harmonic transition-state theory on rev-vdW-DF2 run on scission of a ring bond in cyclo[C(CH3)(NCH3)N(CH3)SiH]*, yielding SiHC(CH3)(NCH3)2*, on Ni(111) (remark: this method missed its lab check on barriers; only an estimate, as no saddle converged; further bonds break past the saddle) finished: log10(k_1/s⁻¹), forward step, T = 200 °C = -5.3, log10(k_1/s⁻¹), forward step, T = 300 °C = -2.2, log10(k_1/s⁻¹), forward step, T = 400 °C = 0.1, log10(k_rev/s⁻¹) at 300 °C = 4.7
harmonic transition-state theory on RPBE//rev-vdW-DF2 run on reaction Cu(iPr-amd)* → Cu* + iPr-amd* on Al-terminated θ-CuAl2(001) precovered with 16.4 H per nm², 1.83 nm² cell, iPr-amd: N,N'-diisopropylacetamidinate (remark: the surface itself rearranges; the layer rearranges into a higher form than its reference, and a lower one may exist; may include a further rebuilding of the surface; the barrier may be far too high, as the top wasn't joined to the reactant; no saddle, as the path falls straight to the products; may be too fast, as any rise to the separated fragments isn't counted) finished: log10(k_1/s⁻¹), forward step, T = 200 °C = -8.7, log10(k_1/s⁻¹), forward step, T = 300 °C = -5.1, log10(k_1/s⁻¹), forward step, T = 400 °C = -2.6
harmonic transition-state theory on RPBE//rev-vdW-DF2 run on the reaction Al(CH3)2Cl* → Al(CH3)Cl* + CH3* on Al/Rh-terminated RhAl(110) precovered with 15.8 Rh per nm², 1.01 nm² cell (remark: an adsorbed state may be short-lived; it may split as it lands; no saddle, as the path falls straight to the products; may be too fast, as any rise to the separated fragments isn't counted) finished: log10(k_1/s⁻¹), forward step, T = 200 °C = 13.0, log10(k_1/s⁻¹), forward step, T = 300 °C = 13.1, log10(k_1/s⁻¹), forward step, T = 400 °C = 13.1
harmonic transition-state theory on RPBE//rev-vdW-DF2 run on reaction SiH3N(CH3)2* → SiH2N(CH3)2* + H* on Si-terminated CoSi2(111) precovered with 2.7 Me-amd per nm², 1.49 nm² cell, Me-amd: N,N'-dimethylacetamidinate (remark: an adsorbed state may be short-lived; the layer has a lower arrangement that the search missed; may be too fast, as any rise to the separated fragments isn't counted; the reactant is unbound in this method, so this means little) finished: log10(k_1/s⁻¹), forward step, T = 200 °C = -1.9, log10(k_1/s⁻¹), forward step, T = 300 °C = 0.4, log10(k_1/s⁻¹), forward step, T = 400 °C = 2.1
harmonic transition-state theory on optB88-vdW//rev-vdW-DF2 run on loss of one H atom from adsorbed CHC(O)O to the Ir(100) surface, leaving CC(O)O* and H* (remark: the same calculation in rev-vdW-DF2 missed its lab check on barriers) finished: log10(k_1/s⁻¹), forward step, T = 200 °C = 2.9, log10(k_1/s⁻¹), forward step, T = 300 °C = 4.8, log10(k_1/s⁻¹), forward step, T = 400 °C = 6.1, log10 of the reverse rate coefficient in s⁻¹ per surface site at 300 °C, for unit coverages of the reacting species = 6.0
harmonic transition-state theory on optB88-vdW//rev-vdW-DF2 run on SiH2I2* → SiHI2* + H* on Si-terminated PtSi(011) (b < a < c) with 6.3 Cl nm⁻² preadsorbed, in-plane cell area 1.58 nm² (remark: the same calculation in rev-vdW-DF2 missed its lab check on clean surfaces' barriers; the surface itself rearranges) finished: log10(k_1/s⁻¹), forward step, T = 200 °C = -3.1, log10(k_1/s⁻¹), forward step, T = 300 °C = -0.5, log10(k_1/s⁻¹), forward step, T = 400 °C = 1.3, log10 of the reverse rate coefficient in s⁻¹ per surface site at 300 °C, for unit coverages of the reacting species = 3.4, log10 of the reactive sticking probability at 300 °C, assuming no blocking by the layer = -13.7
harmonic transition-state theory on r2SCAN+rVV10//rev-vdW-DF2 run on surface reaction SiH2Cl2(ad) → SiHCl2(ad) + H(ad) on the Si termination of tetragonal WSi2(112) in the presence of preadsorbed Si (14.5 atoms per nm²), in-plane cell area 1.24 nm² (remark: the same calculation in rev-vdW-DF2 missed its lab check on clean surfaces' barriers; the surface itself rearranges; the layer rearranges into a lower form than its reference; an adsorbed state may be short-lived; the search may have missed a lower arrangement of the layer) finished: log10(k_1/s⁻¹), forward step, T = 200 °C = 8.2, log10(k_1/s⁻¹), forward step, T = 300 °C = 8.8, log10(k_1/s⁻¹), forward step, T = 400 °C = 9.2
harmonic transition-state theory on optB88-vdW//rev-vdW-DF2 run on reaction Co(iPr-amd)2* → Co(iPr-amd)* + iPr-amd* on Co/Si-terminated CoSi(100) precovered with 20.5 Co per nm², 1.56 nm² cell, iPr-amd: N,N'-diisopropylacetamidinate (remark: the same calculation in rev-vdW-DF2 missed its lab check on clean surfaces' barriers; only an estimate, as no saddle converged; may be too fast, as any rise to the separated fragments isn't counted) finished: log10(k_1/s⁻¹), forward step, T = 200 °C = 1.6, log10(k_1/s⁻¹), forward step, T = 300 °C = 3.5, log10(k_1/s⁻¹), forward step, T = 400 °C = 4.9, log10 of the reactive sticking coefficient at 300 °C = 0.0
harmonic transition-state theory on optB88-vdW//rev-vdW-DF2 run on MoO(OH)Cl2* → MoO2Cl2* + H* on the Mo/Si-terminated (110) surface of tetragonal MoSi2 (remark: the same calculation in rev-vdW-DF2 missed its lab check on barriers) finished: log10(k_1/s⁻¹), forward step, T = 200 °C = 5.5, log10(k_1/s⁻¹), forward step, T = 300 °C = 6.8, log10(k_1/s⁻¹), forward step, T = 400 °C = 7.7, log10 of the reverse rate coefficient in s⁻¹ per surface site at 300 °C, for unit coverages of the reacting species = 5.0
harmonic transition-state theory on optB88-vdW//rev-vdW-DF2 run on bond scission in Al(C2H5)3* to give Al(C2H5)2* and C2H5* on Al-terminated Al3Ti(110) with a pre-existing Br adlayer of 7.1 atoms per nm², in-plane cell area 1.4 nm² (remark: the same calculation in rev-vdW-DF2 missed its lab check on clean surfaces' barriers; the surface itself rearranges; the layer has a lower arrangement that the search missed; the search may have missed a lower arrangement of the layer; may include a further rebuilding of the surface; only an estimate, as no saddle converged; may be too fast, as any rise to the separated fragments isn't counted) finished: log10(k_1/s⁻¹), forward step, T = 200 °C = -4.9, log10(k_1/s⁻¹), forward step, T = 300 °C = -2.1, log10(k_1/s⁻¹), forward step, T = 400 °C = -0.2
harmonic transition-state theory on r2SCAN+rVV10//rev-vdW-DF2 run on dissociation of adsorbed Zr(CH3C(CH2)CH3)F3 into adsorbed ZrF3 and adsorbed CH3C(CH2)CH3 on Al-terminated D023-ZrAl3(110) (remark: the same calculation in rev-vdW-DF2 missed its lab check on barriers) finished: log10(k_1/s⁻¹), forward step, T = 200 °C = -2.6, log10(k_1/s⁻¹), forward step, T = 300 °C = 0.2, log10(k_1/s⁻¹), forward step, T = 400 °C = 2.1, log10 of the reverse rate coefficient in s⁻¹ per surface site at 300 °C, for unit coverages of the reacting species = 6.3
harmonic transition-state theory on optB88-vdW//rev-vdW-DF2 run on the reaction Al(C2H5)2(Cp)* → Al(C2H5)2* + (Cp)* on Al-terminated Ni2Al3(10-11) (remark: the same calculation in rev-vdW-DF2 missed its lab check on barriers; an adsorbate's ring lies on the surface, and has nearly left its metal; the barrier may be too low, as DFT didn't follow the whole path) finished: log10(k_1/s⁻¹), forward step, T = 200 °C = 7.8, log10(k_1/s⁻¹), forward step, T = 300 °C = 8.4, log10(k_1/s⁻¹), forward step, T = 400 °C = 8.9